Computed values

Calculations on Mg2ZnO3 (space group C2/m) with r²SCAN+rVV10 yield a volume of 9.4 Å³ per atom.
Calculations on TiNi2Cu (space group P6_3/mmc) with r²SCAN yield a volume of 12.1 Å³ per atom.
Calculations on InAl6Sb7 (space group P6_3) with r²SCAN+rVV10 yield a volume of 29.9 Å³ per atom.
Calculations on Mg2Hg2TeSe3 (space group C2) with r²SCAN+rVV10 yield a volume of 28.9 Å³ per atom.